{"formula": "monoclinic B4 N2 O3", "sg": "P21/m", "xc": "r2SCAN+rVV10", "density [g/cm³]": 2.41, "energy above competing phases [meV/atom]": 43, "cohesive energy [eV/atom]": 6.83}
{"formula": "orthorhombic Ag1 O6 Pt3", "sg": "Cmmm", "xc": "DFT (r2SCAN)", "density [g/cm³]": 11.21, "energy above competing phases [meV/atom]": -18, "cohesive energy [eV/atom]": 4.28, "states at Fermi level [per eV per atom]": 0.23}
{"formula": "cubic Lu3 Pd8 Sb4", "sg": "Fm-3m", "xc": "DFT (r2SCAN)", "density [g/cm³]": 11.06, "energy above competing phases [meV/atom]": 46, "cohesive energy [eV/atom]": 4.56, "states at Fermi level [per eV per atom]": 0.53}
{"formula": "Sr2AgCu2V3O12", "sg": "I41/a", "xc": "r2SCAN+U", "density [g/cm³]": 4.91, "energy above competing phases [meV/atom]": 31}